compound & space group & system & functional & net Bader charge of hydrogen [e] & volume of the H atom's Bader basin [Å3] \\
\hline
MoSi$_{2}$ & I4/mmm, #139 & H interstitial migration, at the highest saddle for diffusion within the (001) plane, H next to 2 Si and 1 Mo & DFT (r2SCAN) & -0.77 & 4.3 \\